First-principles data

When YNi<sub>3</sub>Co<sub>4</sub>O<sub>12</sub> in Im-3 is calculated with DFT-HSE06, the largest absolute integrated magnetization in any Ni atomic sphere is 0.97 Bohr magnetons. We ran DFT-r2SCAN on Cu<sub>5</sub>AlSi in Cmcm and found that its hyperbolic bandwidth is 0.00 eV and its avg. Im ε<sub>inter</sub> for λ from 800 to 2500 nm is 43. We ran DFT-r2SCAN on Sr4N2F5 in Immm and found that its on-site magnetic moment m_N is 0.21 Bohr magnetons. We ran DFT-r2SCAN on Hf2FePtBi2 in I-42d and found that its electron occupation of the 6s subshell per bismuth atom is 1.6, its occupied Bi 6s band center relative to the valence band maximum is -11.81 eV, its electron occupation of the 6p subshell per bismuth atom is 3.5 and its occupied Bi 6p band center relative to the valence band maximum is -3.65 eV.